{"formula": "bixbyite indium(III) oxide", "case": "sodium at the indium position, on the In site with 6 O neighbours at a mean 2.19 Å, net spin 1 μB at charge +1 and 0 μB at charge 0", "xc": "HSE06 hybrid DFT", "remark": "the same atoms are lower as another defect; the host itself traps this carrier about as well", "charge-state transition level (+/0) referenced to the VBM [eV]": 0.44, "charge-state transition level (+/0) under the CBM [eV]": 2.17}
{"formula": "interstitially incorporated Ag in amorphous GeSe2", "case": "mean over cells' lowest sites", "xc": "HSE06 on r²SCAN geometries", "remark": "not checked against measurements; a learned potential made the glass; the guest binds to a flaw of the glass in some cells; a charge between them is left out, as it didn't stay on the guest", "charge-state transition level (+/-) referenced to the VBM [eV]": 0.78}
{"formula": "α-aluminum oxide", "case": "tellurium at the oxygen position, net spin 0 μB at charge +6 and 1 μB at charge +5", "xc": "DD-r²SCAN", "remark": "it has rearranged away from the named sites; the same atoms are lower as another defect; an unsure charge correction", "charge-state transition level (6+/5+) referenced to the VBM [eV]": 2.32, "charge-state transition level (6+/5+) under the CBM [eV]": 7.83}
{"formula": "4H-silicon carbide", "sg": "P63mc", "case": "carbon-site vacancy paired with vanadium at the silicon position, on the hexagonal site of C and the hexagonal site of Si, net spin 1 μB at charge 0 and 0 μB at charge -1", "xc": "HSE06 hybrid DFT", "remark": "the spin is unsure", "charge-state transition level (0/-) referenced to the VBM [eV]": 1.69, "charge-state transition level (0/-) under the CBM [eV]": 1.45}